DFT results

At the r²SCAN+rVV10 level, the reaction O-H* + Hf(NMe2)4 → O-Hf(NMe2)3* + HNMe2 (Hf(NMe2)4 = tetrakis(dimethylamido)hafnium) at a full inhibitor layer of 1-hexyne (bound by BuCCH + OH* → C6H9* + H2O; 5.0 per nm²), less one molecule per cell, on amorphous HfO2 with 6.7×10¹⁴ OH/cm² (1.19 nm² of surface per supercell) (remark: a surface atom is drawn up, over an unknown barrier; an unconfirmed saddle; one patch of a glass that a learned potential made) shows a transition-state Bader charge of the reacting O atom of -1.31 e, a transition-state Bader charge of the reacting H atom of 0.56 e, a transition-state Bader charge of the reacting Hf atom of 2.50 e and a transition-state Bader charge of the reacting N atom of -1.25 e.
According to r²SCAN+rVV10, the reaction O-H* + HfCp(NMe2)3 → O-Hf(C5H5)(NMe2)2* + HNMe2 (HfCp(NMe2)3 = (cyclopentadienyl)tris(dimethylamido)hafnium) at a full inhibitor layer of CF3COOH (bound by CF3COOH + OH* → C2O2F3* + H2O; 3.4 per nm²), less one molecule per cell, on amorphous SiO2 with 4.1×10¹⁴ OH/cm² (1.45 nm² of surface per supercell) (remark: one patch of a glass that a learned potential made; the slab has a lower form) has a transition-state Bader charge of the reacting O atom of -1.53 e, a transition-state Bader charge of the reacting H atom of 0.58 e, a transition-state Bader charge of the reacting Hf atom of 2.34 e and a transition-state Bader charge of the reacting N atom of -1.23 e.